Simulation summary

PET-OMat-S (machine-learned potential) predicts that YPd<sub>4</sub>B (P6/mmm) has a bulk modulus of 137 GPa.

DFT (PBEsol) predicts that MgMnC<sub>2</sub>O<sub>6</sub> (R-3) has a bulk modulus of 111 GPa.